Simulation summary

formula; case; theory; remark; log10 of the reaction probability per collision from the gas (300 °C, if the layer doesn't block it)
dissociation of adsorbed NH3 into adsorbed NH2 and H on I-precovered Mo(110) (6.2 I atoms per nm²); surface cell area 1.12 nm²; harmonic transition-state theory on r²SCAN+rVV10//rev-vdW-DF2; "the same calculation in rev-vdW-DF2 missed its lab check on clean surfaces' barriers; any barrier to entering the layer is left out"; -3.4